TaV2 Laves phase (Fd-3m, cubic), Mg(Ta) defect, site fraction 1/8
functional: DFT-PBEsol
density of states within about 0.4 eV of the Fermi level: 1.190 states/eV per atom